Computed values

r2SCAN meta-GGA predicts that NiRh4Pt7 [P-3m1] has a magnetisation of 0.28 T and a spin polarisation at Fermi level of 6 %.